Calculations on a germanium-on-aluminum substitution (8-fold site) in TiIr2RhAl4 (R-3m) (1 of 16 replaced) with r2SCAN (remark: not the ground state) yield an a of 4.255 Å, a c of 21.62 Å, a mean dopant-site bond length (CN = 8) of 2.583 Å and a change in cell volume per atom of 1.457 %.
Calculations on Bi2Sb2STe5 (P-1) with rVV10 yield an a of 4.366 Å, a cell length b of 7.541 Å and a c of 10.53 Å.
With HSE06, we obtain for a selenium-on-tellurium substitution in ScAgTe2 (P-3m1) (x_Se = 5.56%) an a of 4.192 Å, a c of 6.921 Å, a mean dopant-site bond length (CN = 6) of 2.893 Å and a change in cell volume per atom of -0.717 %.
Calculations on a tin-on-platinum substitution in damiaoite (PtIn2) (1 of 8 replaced) with r2SCAN yield an a of 6.472 Å, a mean dopant-site bond length (CN = 8) of 2.981 Å and a change in cell volume per atom of 3.224 %.